Computed values

formula; space group; case; functional; remark; result
TiAu2; I4/mmm; Rh substituting for Ti, 1 in 9; DFT (LDA); -; "DOS within ~0.4 eV of E_F 0.807 states/eV per atom; maximum local spin moment 0.002 μB"
trigonal Nb3V8Al; P3m1, No. 156; neutral Al-on-Nb antisite defect (next to 1 Al, 3 Nb and 12 V), 36-site supercell; DFT-PBEsol; -; DOS within ~0.4 eV of E_F 1.165 states/eV per atom
orthorhombic La2Ni9Si; Cmmm, No. 65; Y on the La site, site fraction 1/6; DFT-r2SCAN; -; ΔE_sub -0.42 eV
monoclinic PtPdTeSe3 (010) surface; Pc, No. 7; 6.0 Å thin film; DFT-HSE06; -; computed energy band gap 0.00 eV
tetragonal AgHg2AlTe4; I-42m, No. 121; -; DFT (LDA); -; formation energy -0.23 eV/atom
Ba2MgAu6Al; -; (11-20) film, ca. 10 Å thick, in the ordered crystal's own setting, outermost Au sites occupied by Cu; DFT-PBEsol; -; "mean distance to the closest neighbouring atom 2.652 Å; vertical distance between the top and bottom atoms 8.829 Å; d_NN between a substituted site and the rest of the film 2.553 Å"
cubic CaPtP; P213, No. 198; -; TASK; -; DOS within ~0.4 eV of E_F 0.284 states/eV per atom
CdZn2Te3; Imm2; -; bond-order (force field); without LO-TO splitting; highest Γ-point phonon frequency 240 cm⁻¹
germanium(II) telluride; -; As on the Te site (2-fold site) in a sheet, site fraction 1/16; DFT-PBEsol; -; "lattice constant a 4.574 Å; cell parameter along the b axis 8.519 Å; vertical distance between the top and bottom atoms 3.571 Å; avg. dopant–NN distance (2 neighbors) 2.466 Å; areal strain based on area per atom -1.632 %"
trigonal CsHgBiF6; P312, No. 149; -; DFT-PBEsol; -; volume per atom 23.0 A^3/atom
tetragonal BaPd2SnSb (100) surface; P4/nmm, No. 129; 7.0 Å thin film; DFT-HSE06; -; DOS within ~0.2 eV of E_F 0.519 states/eV per atom
orthorhombic Y3IrO7; Cmcm, No. 63; -; AM05; -; magnetization M 0.16 μB/atom
Ga8PAs4Sb3; Cm; neutral P-on-Sb antisite (site 1 of 3), 32-atom cell; DFT-r2SCAN; -; "computed widest DOS gap near the Fermi level E_F 0.368 eV; computed ε(lowest unoccupied) − ε(highest occupied) 0.368 eV"
rhombohedral Rh4Bi3PS4; R3, No. 146; -; PBE0; -; computed energy band gap 1.69 eV
cubic YPdAuIn (110) surface; F-43m, No. 216; 7.2 Å thin film; DFT-HSE06; -; computed energy band gap 0.00 eV
TaCu; -; (101) film, ~10 Å slab cut parallel to {221} of the cubic parent structure, with Al occupying the outermost Cu sites; DFT-PBEsol; -; DOS within ~0.2 eV of E_F 0.835 states/eV per atom
Mg2Ta2O7; P-1; (010) surface, 15.4 Å film; DFT-r2SCAN; -; surface energy 0.99 J m⁻²
SrCa2Zn2; Cmmm; -; SCAN+rVV10; doubtful: it includes the strain energy of another functional's geometry; formation energy -0.21 eV/atom
trigonal CaScPt2Ga2 (11-20) surface; P-3m1, No. 164; 8.7 Å thin film; DFT-r2SCAN; -; WF 3.84 eV
Mo3Al2C; P4132; Hg substituting for Al, 1 in 8; DFT-PBEsol; -; DOS within ~0.4 eV of E_F 0.632 states/eV per atom
rhombohedral MnHgTe2; R-3m, No. 166; Ga on the Hg site, site fraction 1/7; PBEsol+DMFT; -; "maximum dynamically screened moment of a d shell in the paramagnetic state 3.390 μB; max. d-shell μ_inst 3.571 μB"
monoclinic SrAgCrTe3; P21/m, No. 11; -; DFT-PBEsol; -; maximum local spin moment 3.099 μB
tetragonal ordered In0.5Ga0.5Bi (110) surface; I-42d, No. 122; 9.2 Å thin film; r²SCAN+rVV10; -; electron affinity 3.91 eV
rhombohedral SrZrPI; R3m, No. 160; Na on the Sr site, site fraction 1/7; DFT-r2SCAN; doubtful: the average over energy may be far from the value at the Fermi level itself, and can even change the other way; DOS within ~0.4 eV of E_F 0.475 states/eV per atom
tetragonal Cs3ReO4; I-42m, No. 121; Ba on the Cs site (site 1 of 2), site fraction 1/12; DFT-r2SCAN; -; "lattice constant a 6.673 Å; cell length c 8.358 Å; avg. dopant–NN distance (4 neighbors) 2.802 Å; relative change in mean atomic volume -3.340 %"
rhombohedral Ag5Sn; R32, No. 155; Pb on the Ag site (next to 10 Ag and 2 Sn), site fraction 1/20; DFT-PBEsol; -; DOS within ~0.4 eV of E_F 0.276 states/eV per atom
orthorhombic Ru3Al2B2; Cmmm, No. 65; -; MS-B86bl; -; DOS within ~0.4 eV of E_F 0.392 states/eV per atom
monoclinic CuAgAu2Ga4O8; C2/m, No. 12; -; DFT-r2SCAN; -; electron effective mass m* 0.57 m_0
Hf4AlC2Te; P-6m2; neutral Al-on-Hf antisite (site 1 of 2), 32-atom cell, from the pure elements; DFT-r2SCAN; -; defect formation energy 2.53 eV
monoclinic ordered Sn0.3125Ge0.5625Si0.125; Cm, No. 8; -; DFT-r2SCAN; -; "lattice constant a 7.260 Å; cell parameter along the b axis 4.191 Å; cell length c 27.68 Å"
cubic EuPd3 (111) surface; Pm-3m, No. 221; 9.5 Å thin film; DFT-HSE06; -; magnetization M 1.66 μB/atom
In7P6As; P1; -; HISS; -; "computed widest DOS gap near the Fermi level E_F 1.660 eV; computed ε(lowest unoccupied) − ε(highest occupied) 1.660 eV"